Simulation summary

| crystal | system | theory | remark | ΔE_B(O 1s, initial state) with respect to the pristine-film O average [eV] | O 1s BE shift (initial state only, same atom, defective minus pristine) [eV] |
|---|---|---|---|---|---|
| InGaZnO4 (amorphous, low density, 5.53 g/cm³) | O atom (bonded to 1 In, 1 Ga and 2 Zn; 3.17 Å from the defect) at an O vacancy (charge +2; the missing O was bonded to 2 In, 1 Ga and 1 Zn; nearest metals Zn at 2.2 Å, In at 2.5 Å, In at 2.6 Å, Ga at 3.0 Å and Ga at 3.3 Å) | DFT-r2SCAN | not checked against measurements; a learned potential made the glass; includes a lasting rearrangement of the glass; without the cell's charged background, about 0.2 eV higher per unit of positive charge; with the core hole its sign may differ | 0.83 | 0.29 |
| amorphous In-Ga-Zn oxide (In:Ga:Zn = 5:1:3) | O atom (bonded to 1 In and 2 Ga; 3.49 Å from the defect) at an O vacancy holding two H (charge +2; as one H on metal and a hydroxyl; the missing O was bonded to 3 In and 1 Ga; nearest metals Ga at 1.8 Å, In at 2.3 Å, In at 2.3 Å, In at 2.3 Å and In at 3.5 Å) | DFT-r2SCAN | not checked against measurements; a learned potential made the glass; without the cell's charged background, about 0.2 eV higher per unit of positive charge; with the core hole its sign may differ | -0.02 | -0.02 |
| a-InGaZnO (In:Ga:Zn = 2:1:1) | O atom (bonded to 1 In, 1 Ga and 1 Zn; 3.61 Å from the defect) at an O vacancy (charge +2; the missing O was bonded to 3 In and 1 Zn; nearest metals In at 2.2 Å, In at 2.2 Å, In at 2.4 Å, Zn at 2.9 Å and In at 3.6 Å) | DFT-r2SCAN | not checked against measurements; a learned potential made the glass; includes a lasting rearrangement of the glass; without the cell's charged background, about 0.2 eV higher per unit of positive charge; with the core hole its sign may differ | -0.19 | 0.19 |
| a-InGaZnO (In:Ga:Zn = 1:2:1) | O atom (bonded to 2 In and 1 Ga; 3.07 Å from the defect) at an O vacancy holding one H (charge -1; as H on metal; the missing O was bonded to 3 In and 1 Ga; nearest metals Ga at 2.3 Å, In at 2.3 Å, In at 2.4 Å, In at 2.5 Å and Zn at 3.1 Å) | DFT-r2SCAN | not checked against measurements; a learned potential made the glass; it may ionize in a larger cell; metals trap two of the electrons, and in HSE06 such forms are almost never as stable as charge +1; includes a lasting rearrangement of the glass; without the cell's charged background, about 0.2 eV higher per unit of positive charge; with the core hole its sign may differ | -0.33 | -0.03 |